At the GGA-PBEsol level, Si4Ge3C in P-43m (+3% biaxial strain in the (111) plane, other dimensions held) shows a mean distance to the closest neighbouring atom of 2.176 Å, a shortest center-to-vertex distance in the Ge coordination polyhedron of 2.388 Å and a first-shell Ge bond distance (max.) of 2.422 Å.